Computed values

Compound	Symmetry	Case	Theory	Result	experiment
Nb4O5	P42/nmc	-	r²SCAN	density 7.02 g/cc; formation energy with respect to competing phases 1 meV per atom; E<sub>coh</sub> 6.85 eV per atom	-
tetragonal NaB<sub>2</sub>AsO<sub>6</sub>	I4<sub>1</sub>/a, tetragonal	-	r²SCAN	density 3.32 g/cc; formation energy with respect to competing phases 40 meV per atom; E<sub>coh</sub> 5.41 eV per atom	-
orthorhombic Li<sub>12</sub>Cu<sub>5</sub>Al<sub>3</sub>	Pmm2, orthorhombic	non-spin-polarized	PBE	density 2.53 g/cc; E<sub>coh</sub> 2.45 eV per atom; total density of states (TDOS) at E<sub>F</sub> 0.37 per eV per atom	-
triclinic NiCr<sub>2</sub>SiO<sub>6</sub>	P-1, triclinic	-	PBEsol	density 4.88 g/cc	-
trigonal LiMnFeF<sub>6</sub>	P321, trigonal	-	r2SCAN+U	density 3.72 g/cc; formation energy with respect to competing phases 12 meV per atom	-
trigonal Si<sub>2</sub>O<sub>3</sub>F<sub>2</sub>	P321, trigonal	-	PBE	density 1.95 g/cc; E<sub>coh</sub> 5.90 eV per atom	-
orthorhombic MnTiO<sub>4</sub>	Pmn2<sub>1</sub>, orthorhombic	-	r²SCAN	density 4.71 g/cc; formation energy with respect to competing phases 14 meV per atom; E<sub>coh</sub> 5.87 eV per atom	-
orthorhombic CoFeGaO<sub>4</sub>	Imma, orthorhombic	-	r2SCAN+U	density 5.63 g/cc; formation energy with respect to competing phases 25 meV per atom	-
trigonal BaMg<sub>2</sub>N<sub>2</sub>	P-3m1, trigonal	-	r²SCAN	density 4.52 g/cc; formation energy with respect to competing phases 70 meV per atom; E<sub>coh</sub> 3.75 eV per atom	-
TaRhSi	Pnma	-	PBE	density 11.71 g/cc; formation energy with respect to competing phases -149 meV per atom; E<sub>coh</sub> 6.98 eV per atom; total density of states (TDOS) at E<sub>F</sub> 0.20 per eV per atom	-
Fe3Co	P4/mmm	-	PBE	density 8.15 g/cc; formation energy with respect to competing phases -1 meV per atom; E<sub>coh</sub> 4.99 eV per atom; total density of states (TDOS) at E<sub>F</sub> 0.58 per eV per atom	-
triclinic VReO<sub>6</sub>	P1, triclinic	-	r2SCAN+rVV10	density 5.47 g/cc; E<sub>coh</sub> 5.76 eV per atom	-
triclinic LiMgBeH<sub>5</sub>	P-1, triclinic	-	r²SCAN	density 1.01 g/cc; formation energy with respect to competing phases 9 meV per atom; E<sub>coh</sub> 2.61 eV per atom	-
rhombohedral ZnS	R-3m, rhombohedral	-	r2SCAN+rVV10	density 4.03 g/cc; E<sub>coh</sub> 3.19 eV per atom	ZnS (wurtzite 2H, P63mc): density 4.09 g/cm³ (X-ray density); ZnS (zinc blende, F-43m): cohesive energy 609 kJ/mol
monoclinic La<sub>6</sub>Ru<sub>3</sub>I<sub>2</sub>	C2/m, monoclinic	-	r²SCAN	density 6.04 g/cc; formation energy with respect to competing phases 47 meV per atom; E<sub>coh</sub> 4.77 eV per atom; total density of states (TDOS) at E<sub>F</sub> 0.49 per eV per atom	-
tetragonal SiO<sub>2</sub>	I4/m, tetragonal	-	r²SCAN	density 3.54 g/cc; formation energy with respect to competing phases 211 meV per atom; E<sub>coh</sub> 6.26 eV per atom	SiO2 (phase not stated): density 2.65 g/cm³ (crystalline), cohesive energy 1857 kJ/mol, or 6.416 eV per atom (atomisation enthalpy)
Cs5SbS4	P1	-	r2SCAN+rVV10	density 3.46 g/cc; E<sub>coh</sub> 3.03 eV per atom	-
cubic Co<sub>3</sub>O<sub>4</sub>	Fd-3m, cubic	-	r2SCAN+U	density 6.05 g/cc	density 6.07 g/cm³ (288 to 298 K)
trigonal NaTi<sub>2</sub>Se<sub>2</sub>S	P-3m1, trigonal	-	r²SCAN	density 4.51 g/cc; E<sub>coh</sub> 4.51 eV per atom; total density of states (TDOS) at E<sub>F</sub> 0.22 per eV per atom	-
rock-salt YSe	Fm-3m	-	r2SCAN+rVV10	density 5.90 g/cc; E<sub>coh</sub> 5.56 eV per atom; total density of states (TDOS) at E<sub>F</sub> 0.49 per eV per atom	-
orthorhombic KVO<sub>3</sub>	Pbcm, orthorhombic	-	r²SCAN	density 2.93 g/cc; formation energy with respect to competing phases -19 meV per atom; E<sub>coh</sub> 5.35 eV per atom	density 2.848 g/cm³ (orthorhombic, calculated from measured cell, X-ray density)
tetragonal HfTa<sub>3</sub>Te<sub>2</sub>	P4mm, tetragonal	-	r2SCAN+rVV10	density 12.21 g/cc; formation energy with respect to competing phases 112 meV per atom; E<sub>coh</sub> 6.50 eV per atom; total density of states (TDOS) at E<sub>F</sub> 0.52 per eV per atom	-
monoclinic KNaV<sub>2</sub>O<sub>6</sub>	C2/c, monoclinic	-	r²SCAN	density 2.91 g/cc; formation energy with respect to competing phases -13 meV per atom; E<sub>coh</sub> 5.37 eV per atom	-
monoclinic TaOIBr	C2/m, monoclinic	-	r2SCAN+rVV10	density 6.85 g/cc; formation energy with respect to competing phases 18 meV per atom; E<sub>coh</sub> 5.15 eV per atom	-
MgFe2Se4	I-4	-	r2SCAN+rVV10	density 4.36 g/cc; E<sub>coh</sub> 3.82 eV per atom	-
orthorhombic Mn<sub>3</sub>Pd<sub>5</sub>	Cmmm, orthorhombic	-	PBE	density 9.70 g/cc; formation energy with respect to competing phases 2 meV per atom; E<sub>coh</sub> 4.05 eV per atom; total density of states (TDOS) at E<sub>F</sub> 0.45 per eV per atom	-
orthorhombic CeOs<sub>2</sub>B<sub>2</sub>	Fddd, orthorhombic	-	r²SCAN	density 12.07 g/cc; formation energy with respect to competing phases -59 meV per atom; E<sub>coh</sub> 7.05 eV per atom; total density of states (TDOS) at E<sub>F</sub> 0.89 per eV per atom	-
rhombohedral CaLu<sub>2</sub>HfO<sub>6</sub>	R3, rhombohedral	-	r²SCAN	density 8.25 g/cc; formation energy with respect to competing phases 48 meV per atom; E<sub>coh</sub> 7.12 eV per atom	-
cubic NaTl<sub>2</sub>FeF<sub>6</sub>	Fm-3m, cubic	-	r2SCAN+U	density 6.60 g/cc; formation energy with respect to competing phases -52 meV per atom	-
orthorhombic MnNiGe	Pnma	-	r²SCAN	density 7.83 g/cc; E<sub>coh</sub> 4.24 eV per atom; total density of states (TDOS) at E<sub>F</sub> 0.45 per eV per atom	-
rhombohedral Fe<sub>2</sub>Mo<sub>3</sub>O<sub>12</sub>	R32, rhombohedral	-	r2SCAN+U	density 3.44 g/cc	-
tetragonal VRuIrZn	P4/nmm, tetragonal	-	r²SCAN	density 12.73 g/cc; formation energy with respect to competing phases -44 meV per atom; E<sub>coh</sub> 5.34 eV per atom; total density of states (TDOS) at E<sub>F</sub> 0.13 per eV per atom	-